Computed values

Fe1 Ge3 Lu8 O20 [#1] was studied in HSEsol, where its theoretical min. direct gap equals 2.51 eV, its ρ_calc equals 7.87 g/cm³ and its energy above the lowest-energy combination of other phases equals 60 meV atom⁻¹.